r2SCAN run on Sc₄RuNi₂Zn (space group R3̄m) finished: mean atomic volume = 16.5 Å^3/atom
r2SCAN run on Fe₂NiAl₃ (space group P4/mmm) finished: magnetization M = 0.17 μ_B/atom